Crystal  Symmetry  Case  Method  Remark  Result
SnSiC2  R3m  -  mBJ  -  theoretical band gap 1.63 eV
GST-124 (GeSb2Te4)  R3m  substitutional silver impurity at the germanium site, substitution level 1/4  PET-OMat-S (machine-learned potential)  doubtful: it includes the strain energy of another functional's geometry  substitution energy 0.22 eV
Pb5S2Se3  I4/mmm  -  PBEsol  -  formation energy -0.54 eV/atom
manganese monoselenide (MnSe)  P63/mmc  (10-10) surface plane, slab thickness = 6.5 Å  PBEsol  not the ground state  magnetic moment 2.01 μB/atom
CaMnSn(100) surface  P4/nmm  slab thickness = 6.7 Å  PBEsol  not the ground state  magnetic moment 1.19 μB/atom
PtAg3Cu4(11-20) surface  R3m  slab thickness = 5.4 Å  r2SCAN  -  work function 4.31 eV
zircon-type BNbO4(110) surface  -  slab thickness = 4.4 Å  PBEsol  doubtful: it includes the strain energy of another functional's geometry  surface energy 1.58 J/m2
Sn3ZnO4  Pmm2  2D sheet, number of layers: 1  HSE06@PBE  doubtful  ionization potential 5.57 eV
MgCdS2O8  Amm2  -  r2SCAN  -  mean distance from Cd to its 6 nearest neighbours 2.358 Å
In4Ga3AlN8  Cm  neutral nitrogen vacancy (site 2 of 8), supercell of 32 atoms  PBEsol  -  mean outward shift of the defect site's first shell of neighbours -0.120 Å; largest shift of a host atom 0.237 Å
HfTiN2(010) surface  Pmmn  slab thickness = 6.6 Å  rev-vdW-DF2  -  work function 2.81 eV
Hf3WAl2C2  P3m1  Si substituting for C (next to 3 Hf and 3 W), 12.5% Si  PBE  -  density of states within about 0.4 eV of the Fermi level 0.326 states/eV per atom